DFT results

With PBEsol, we obtain for monoclinic B3 In1 N1 P3 [Pm] (at 3 gigapascals) a density of states within about 0.2 eV of the Fermi energy of 0.194 states/eV per atom. Calculations on rhombohedral La2 O6 Sn1 Sr1 [R-3] with PBEsol yield a bulk modulus B<sub>0</sub> of 95 GPa. Calculations on TiTaCu5Pt [Pmm2] (-1.2% biaxial strain in the (001) plane) with r²SCAN yield a d<sub>max</sub> from Ta to its first coordination shell of 2.760 angstrom and an out-of-plane strain normal to (001) of 1.335 %. Calculations on trigonal O6 Ru1 Sr1 Te1 [P-31m] with MACE-MPA-0+D3(BJ) (machine-learned potential) yield a bulk modulus B<sub>0</sub> of 75 GPa. With GAM, we obtain for rhombohedral Au1 Fe1 [R-3m] a formation energy of 0.25 eV/atom. With MS-PBEl, we obtain for tetragonal Bi3 Ca7 O2 [I4/mmm] (biaxially strained by +2.4% in the (001) plane) a density of states within about 0.4 eV of the Fermi energy of 0.394 states/eV per atom. With HSE06, we obtain for Ag2CoGeSe4 [Pmn21] (remark: not the ground state) a largest single-site spin moment (m<sub>max</sub>) of 2.597 Bohr magnetons. With PBEsol, we obtain for trigonal Br6 Cs1 P1 Sn1 [P312] a formation energy of -0.92 eV/atom. Calculations on tetragonal Al2 C1 Sc4 Si1 Zr2 [I4/mmm] (uniaxial strain ∥ [100]: -3.6%, transverse dimensions constant) with LDA yield a density of states within about 0.2 eV of the Fermi energy of 0.473 states/eV per atom. With GFN1-xTB (tight binding), we obtain for orthorhombic Se8 Ta1 W3 [Imm2] (+0.5% axial strain in the [100] direction) a V/N of 18.6 Å³ per atom. With PBEsol, we obtain for monoclinic N2 O3 Y6 [C2/m] a bulk modulus B<sub>0</sub> of 137 GPa. With vdW-DF2, we obtain for cubic Cu3 La3 Sb4 [I-43d] an optical absorption threshold at 10 per micron of 1.074 eV, a 589 nm reflectivity of 57.70 %, a real refractive index (589 nm) of 4.226, an extinction coefficient at 589 nm of 3.557, a real refractive index (193 nm) of 1.012 and an extinction coefficient at 193 nm of 2.002.